First-principles data

1. Ga4BAs5 [I-4]: r2SCAN E_f -0.3 eV atom⁻¹
2. ZnCa2O3 [Cc]: PBEsol E_f -2.4 eV atom⁻¹
3. TiVSi2 [Immm]: r2SCAN E_f -0.4 eV atom⁻¹
4. AlGa2P2Sb [Imm2]: BEEF-vdW E_f -0.3 eV atom⁻¹
5. GeSiC [P-3m1]: PET-OMat-S (machine-learned potential) E_f 0.5 eV atom⁻¹
6. Nb3As [Pm-3n]: LDA E_f -0.4 eV atom⁻¹
7. Ba2SeH2 [I4/mmm]: r2SCAN+D3(BJ) E_f -1.3 eV atom⁻¹
8. GaB2NP2 [P3m1]: LDA E_f -0.6 eV atom⁻¹
9. Ni4LuGe [F-43m]: HSE06 E_f -0.3 eV atom⁻¹
10. Ag2ZnSnS4 [I-42m]: PBEsol E_f -0.4 eV atom⁻¹
11. SnHgPb2Se4 [P2/m]: rev-vdW-DF2 (remark: doubtful: it includes the strain energy of another functional's geometry) E_f -0.4 eV atom⁻¹
12. NbV3Ta2 [R-3m]: LDA E_f 0.0 eV atom⁻¹